Calculated properties

With PBEsol on r2SCAN geometries, we obtain for Zn migration by the vacancy mechanism in Ti2AlN in P63/mmc (on Al's site, paired with a vacancy of Al) (remark: the same calculation in r2SCAN missed its lab check; diffusion in real samples may be far faster) an equilibrium-vacancy diffusion activation energy with μ_Al set to bulk Al of 3.96 eV. Calculations on a vacant Al site near the interface of Si3N4 on both polar faces of Al0.25Ga0.75N (5.8 Å into the Al0.25Ga0.75N from interface 1, the metal face, (0001), of Al0.25Ga0.75N against Si3N4, at a site bonded to 4 N, Fermi level at the VBM of Al0.25Ga0.75N, against fcc Al) with hybrid DFT (HSE06) (remark: one site in one model; a hybrid's energy for a metal is a doubtful reference; not checked against measurements) yield a formation energy of the 0 charge state of 9.74 eV, a formation energy of the -1 charge state of 11.31 eV and a formation energy of the -2 charge state of 12.96 eV. Calculations on Mg_4 on tetragonal W2N (β-Mo2N type), clean (001) surface (most favorable adsorption geometry found, cluster unreacted with the surface) with r2SCAN+rVV10 (remark: this method missed its lab check; a larger cell may hold a lower, longer shape; the slab's magnetism may be an artefact; the surface is metastable, as it has a lower form) yield a per-atom energy with the bulk metal as zero of -0.72 eV, an energy released per atom on forming the adsorbed cluster from free gas-phase atoms (positive if exothermic) of 2.54 eV and a splitting energy into 2-atom + 2-atom adsorbed clusters of 0.81 eV. With RPBE on rescaled r2SCAN geometries, we obtain for interstitial N in PtAl2 (platinum dialuminide) in Fm-3m (ground-state site, N source gas: N2) (remark: not checked against measurements; the lowest interstitial has a host atom off its site, which may take a high barrier to reach; in the undisturbed crystal it would dissolve less, bind to vacancies much more strongly and perhaps move faster) a solution energy E_sol excluding zero-point energy of 0.90 eV and an impurity solution energy after r2SCAN zero-point correction of 0.91 eV. Calculations on the reaction O-H* + O-Sn(NMe2)3* → (O)2Sn(NMe2)2* + HNMe2 (later ligand exchange; following O-H* + Sn(NMe2)4 → O-Sn(NMe2)3* + HNMe2; the grafted Sn is bonded to two O and one OH of the surface) on hydroxylated m-HfO2(001) (7.6 bridging OH nm⁻²) (1.06 nm² surface cell) with HSE06-D3(BJ)//r2SCAN+rVV10 yield a post-reaction slab LUMO (vs. vacuum, any volatile product removed) of -1.35 eV. Calculations on a single Zn atom adsorbed on clean GaAs(110) with r2SCAN+rVV10 (remark: this method missed its lab check on metal adatoms) yield an E_ads (vs. isolated atom, negative = bound) of -1.020 eV. Calculations on a Ta–Sc defect pair (Ta_Zr–Sc_Zr) in baddeleyite (zirconia) (charge -1, spin 1/2, about C1 symmetry, nucleus: Zr with 7 O at 2.05 to 2.28 Å, 3.45 Å from the atom with the most spin) with PBEsol on HSE06 geometries yield a Voronoi spin population of the atom of 0.021 electrons. With DD-r2SCAN, we obtain for substitutional Au on the Ti site in rutile titanium dioxide in P4_2/mnm (magnetic moment 1 μB in charge state 0 and 0 μB in charge state -1, metastable configuration in charge states 0 and -1) (remark: one charge is never the lowest (negative U); depends on the cell's size; the host also self-traps holes; a lower state was found; such values missed their lab check) a PL FWHM (0 K, hole capture, initial charge -1) of 0.55 eV. With LAK on r2SCAN geometries, we obtain for La-doped InGaZnO4 (R3m, 11.1% of Zn sites substituted, 1.4×10²¹ cm⁻³) (layered Ga/Zn ordering, periodically repeated neutral impurities, r2SCAN lattice of the pure host crystal, spin-orbit coupling not included) (remark: not checked against measurements) an E_V(doped) − E_V(undoped) with the host cores aligned of -0.186 eV, a spectral weight retained by the valence band edge of 79 %, a La share of the VB edge of 0.4 %, a CBM shift upon doping, with host-core alignment of 0.053 eV, a retained spectral weight at the conduction band minimum (CBM) of 94 % and a La share of the CB edge of 0.8 %. Calculations on gaseous GaMe2(NCO) (name: (isocyanato)dimethylgallium) with binary-encounter-Bethe (BEB) theory on G0W0 levels//ωB97X-D3(BJ) (remark: not checked against measurements) yield an incident electron energy at maximum ionization cross section of 82 eV. With RPBE-D3(0) on r2SCAN+rVV10 geometries, we obtain for one H2S molecule on free-standing graphene with a six-atom hole (one ring) (in its physisorption well) (remark: the molecule can also react with the sheet) a μ_anti,max (PAW sphere) of 0.52 μ_B and a largest site-projected magnetic moment, absolute value within its PAW sphere of 0.52 μ_B. With DFT-PBEsol, we obtain for random substitution of aluminum by tantalum in Al (aluminum) in Fm-3m (c = 5.8/100 per lattice site) a density of states at the Fermi level of 0.41 states/(eV atom). Calculations on the elementary step Ni(CH2CHCH2)2* → Ni(CH2CHCH2)(CH2CHCH)* + H* over Ni/Si-terminated NiSi(111) with 7.8 Ni adatoms per nm² (1.16 nm² surface supercell) with rev-vdW-DF2 (remark: the barrier may be far too high, as the path may not begin at the reactant's lowest pose; a lower path, on which other bonds change too, may exist) yield a d_TS(C-H), breaking bond of 1.80 Å, a magnitude of the imaginary vibrational wavenumber at the saddle point, slab kept rigid of 712 cm-1, a total net Bader charge of the adsorbed species in the TS geometry of -0.73 e and a zero-point energy correction to the forward activation energy of -0.18 eV. With BEEF-vdW on rev-vdW-DF2 geometries, we obtain for an ordered monolayer of the amine C12H27N (R-NH2 → RNH2*, R = dodecyl) on uncoated hexagonal La2O3 (0001) (coverage 2.99 molecules nm⁻², 2 per surface cell) (remark: not checked against measurements) a reaction energy per molecule relative to the uncoated surface and gas-phase molecules (negative = favorable) of -1.26 eV. Calculations on a H–P defect pair (H_i–P_Si) in ZrSiO4 (zirconium silicate) in I4_1/amd (charge -1, spin 1/2, about C1 symmetry, nucleus: O with 1 Si at 1.61 Å and 2 Zr at 2.19 to 2.20 Å, 2.2 Å from the atom with the most spin) with DD-PBE0 on HSE06 geometries (remark: this charge is never the stable one; the sign means little, as η is near 1) yield a ¹⁷O nuclear quadrupole coupling e²Qq/h of -2.85 MHz. Calculations on Na-substituted ZnTe (F-43m, 3.12% Na occupancy on the Zn site, 5.6×10²⁰ cm⁻³) (periodic impurity array (q = 0), undoped r2SCAN+rVV10 latt. params., w/o SOC) with LAK on r2SCAN geometries (remark: the same calculation in HSE06 missed its lab check) yield an optical band gap widening of the undoped host with the same number of holes in the rigid-band model of 0.291 eV, an optical mass m_opt of the pristine host in the rigid-band approximation (RBA) at equivalent hole doping of 0.528 m_e and a ħω_p (unscreened, undoped host in the RBA, equal hole density) of 1.21 eV. Calculations on an O atom (bonded to 4 Hf at 2.08 to 2.30 Å; 3.8 Å from the defect's centre; 4.1 Å into the monoclinic HfO2(010) from the electrode's outer plane) at interstitial N (1.2 Å outside the electrode's outer plane) in a stack of Pt(111)/m-HfO2(010)/Pt(111) MIM stack with LAK ΔSCF on r2SCAN geometries (remark: atoms' shifts narrowly missed their lab check; one small model of the interface) yield a ΔE_B(O 1s) relative to the same atom in the defect-free system of 0.04 eV. With r2SCAN+rVV10//rev-vdW-DF2, we obtain for the reaction Mo(CH2CHCH2)Cp(CO)2(g) + 21/2 O2(g) → Mo(s) + 8 CO2(g) + 2 CO(g) + 5 H2O(g) (remark: this method missed its lab check, putting depositions too far uphill) an electronic reaction energy ΔE_r of -41.53 eV, a ΔG_rxn (200 °C, each gas at 1 bar) of -43.54 eV, a ΔG_rxn (300 °C, each gas at 1 bar) of -43.99 eV and a ΔG_rxn (400 °C, each gas at 1 bar) of -44.45 eV. With HSE06 on r2SCAN geometries, we obtain for a Zn atom (bonded to 4 O; 3.69 Å from the defect) at an O vacancy (charge 0; the missing O was bonded to 1 In and 3 Zn; nearest metals In at 1.4 Å, Zn at 1.9 Å, Zn at 2.0 Å, Zn at 2.2 Å and Zn at 3.2 Å) in amorphous In-Ga-Zn-O (In:Ga:Zn = 2:1:3) (remark: such values missed their lab check; a learned potential made the glass) a QCC C_Q for Zn-67 of 25.8 MHz. Calculations on lone lithium atom on a free-standing one-layer 1T-TiS2 membrane with two S vacancies, one in each face and as near each other as possible (saddle-point geometry for through-sheet diffusion) with r2SCAN+rVV10 yield a shortest Li–S interatomic distance of 2.55 Å. Calculations on the reaction Rh(hfac)(CO)2* → Rh(CO)2* + hfac* on Rh(111) precovered with 11.4 Al per nm² (1.57 nm² cell, hfac: hexafluoroacetylacetonate) with harmonic transition-state theory on r2SCAN+rVV10//rev-vdW-DF2 (remark: the same calculation in rev-vdW-DF2 missed its lab check on clean surfaces' barriers; the surface itself rearranges; it may split as it lands; the layer has a lower arrangement that the search missed; the search may have missed a lower arrangement of the layer; the slab's lower magnetic state isn't used; may be too fast, as any rise to the separated fragments isn't counted) yield a log10 of the forward rate constant in s⁻¹ at 200 °C of 7.7, a log10 of the forward rate constant in s⁻¹ at 300 °C of 8.6 and a log10 of the forward rate constant in s⁻¹ at 400 °C of 9.3. With rev-vdW-DF2, we obtain for Ir(hfac)(CO)2 adsorbed on Ir(211) precovered with 5.5 CH3 per nm² (1.82 nm² cell, hfac: hexafluoroacetylacetonate) a shortest Ir(adsorbate)–Ir(surface) bond length of 2.65 Å, a shortest C-Ir distance (adsorbate C, surface Ir) of 1.97 Å, a shortest O-Ir distance (adsorbate O, surface Ir) of 2.04 Å, a r_max(Ir–C), adsorbate-internal bonds of 2.15 Å, a r_max(C–O), adsorbate-internal bonds of 1.34 Å and a d_max(C-C) within the adsorbate of 1.56 Å. Calculations on substitutional Co on the Hf site in hafnon (hafnium silicate) (net magnetization 6 μB (q = +1), 5 μB (q = 0)) with DFT (r2SCAN) (remark: the same atoms are lower as another defect; the spin is unsure; one charge would lose its carrier to a band; depends on the cell's size; this method missed its lab check) yield a (+/0) charge transition level above the VBM of -0.14 eV and a (+/0) charge transition level below the CBM of 6.13 eV. With rev-vdW-DF2//r2SCAN+rVV10, we obtain for the etch step (*Ge)3GeBr + H2O(g) + H2O(g) → (*Ge)3Ge(OH) + HBr(g) + H2O(g) (H2O replacing Br, with a second H2O as the proton's relay) on Ge(111):Br with one Br per top Ge (surface unit cell of 1.25 nm²) (remark: r2SCAN+rVV10 missed its lab check on barriers; a higher saddle may lie on the way) an energy barrier from the adsorbed state of 1.23 eV, an E_TS − E_separated reactants of 0.76 eV and a reverse barrier height referenced to the adsorbed products of 0.84 eV.